DFT results

[r2SCAN+U] monoclinic CoNi16Si7O32 (space group No. 8): bulk modulus B = 160 GPa
[r2SCAN+rVV10] tetragonal BiTa5Hf2Cs (space group No. 129): average volume per atom = 24.4 Å3/atom
[r2SCAN meta-GGA] trigonal Zn2Cu6Os7Ru2NiH2 (space group No. 156), ISPIN = 1: enthalpy of formation = 0.04 eV/atom
[HSE06 hybrid DFT] Pd2Sc2Se3 (space group R-3m): computed electronic band gap = 1.04 eV
[r2SCAN meta-GGA] rhombohedral Ti3Pb2O8 (space group No. 166): average volume per atom = 14.5 Å3/atom
[r2SCAN meta-GGA] VW4Ge2Si (space group I4/mcm), (001) surface: specific surface energy = 2.19 J/m2
[HSE06 hybrid DFT] triclinic V6Hf2CuO18 (space group No. 2): net magnetic moment μ = 0.00 μB per atom
[r2SCAN meta-GGA] hexagonal ordered WSe0.5S1.5 (space group No. 194): shear modulus of elasticity = 30 GPa, elastic modulus (E) = 73 GPa
[r2SCAN meta-GGA] Ca11MgGa8Al3Si12AsN36 (space group P1): enthalpy of formation = -1.21 eV/atom
[r2SCAN meta-GGA] CaWN2 (space group P63/mmc): enthalpy of formation = -1.10 eV/atom
[r2SCAN+rVV10] Be4Ga3Ge2As3Te4 (space group P2221), (110) surface: specific surface energy = 0.69 J/m2
[a search for hops corrected in HSE06 (with a learned potential, which alone relaxed some or all structures)] rhombohedral IrBi6O12 (space group No. 148) (remark: here with no correction for the supercell's size): activation energy for oxygen migration in all three dimensions by the vacancy mechanism, calculated with HSE06 = 0.89 eV
[r2SCAN meta-GGA] tetragonal Ca14NaB5N15 (space group No. 75): bulk modulus B = 86 GPa
[r2SCAN meta-GGA] cubic In7Pd3 (space group No. 229): shear modulus of elasticity = 43 GPa, elastic modulus (E) = 111 GPa
[r2SCAN+D4] monoclinic Nb4Ti2N3Cl5F (space group No. 8): exfoliation energy per unit area = 11.6 meV/Å²
[r2SCAN+rVV10] monoclinic TlNaAs4O12 (space group No. 12): computed electronic band gap = 2.01 eV
[r2SCAN meta-GGA] tetragonal Cd2OS(103) surface (space group No. 122): specific surface energy = 0.71 J/m2
[r2SCAN+U] ZnMnO2 (space group R-3m): maximum magnetic moment on an individual atom = 4.24 μB, saturation magnetisation μ_0M_s = 0.00 T, energy gain of the FM state over the most stable alternative spin configuration = -36 meV per magnetic atom
[HSE06 hybrid DFT] orthorhombic Hf2B2O7 (space group No. 62) (remark: without LO-TO splitting): highest-frequency Γ mode without LO–TO splitting = 1145 1/cm
[r2SCAN meta-GGA] rhombohedral BaMg2As2O8 (space group No. 148): enthalpy of formation = -2.35 eV/atom
[r2SCAN meta-GGA] tetragonal VAlMgO4 (space group No. 91): bulk modulus B = 192 GPa
[r2SCAN meta-GGA] cubic Al2Re3B(111) surface (space group No. 213): specific surface energy = 2.10 J/m2
[r2SCAN+rVV10] monoclinic Zn2SbN3 (space group No. 9): shear modulus of elasticity = 68 GPa, elastic modulus (E) = 178 GPa
[r2SCAN+rVV10] NbNi2Pd (space group I4/mmm): enthalpy of formation = -0.27 eV/atom